DFT results

| Crystal | Case | Functional | Remark | Core-level Ru 3d5/2 binding energy (from the Fermi level, calibrated to one measured line) [eV] | Core-level Ru 3d5/2 binding-energy shift (relative to the substrate's own line) [eV] | Initial-state part of the Ru 3d5/2 shift (relative to the substrate's own line) [eV] | Final-state (screening) part of the Ru 3d5/2 shift (relative to the substrate's own line) [eV] |
|---|---|---|---|---|---|---|---|
| Ru(0001), with a full layer of H in fcc hollows | surface Ru atom (bonded to 3 H and 9 Ru, and to Cl of the adsorbate; 0.1 Å above the adsorbate-free surface's top heavy atom) beside reacted Cl2 (split into 2 × Cl (on Ru)), coverage 0.99 per nm² | r²SCAN ΔSCF on r²SCAN+rVV10 geometries | other products may be lower | 280.00 | 0.00 | 0.07 | -0.07 |